Simulation summary

GGA-PBEsol predicts that hexagonal NaNbS2 (P6_3/mmc) (ε_biax = -1.5% in the (11-20) plane) has a calculated band gap of 0.60 eV.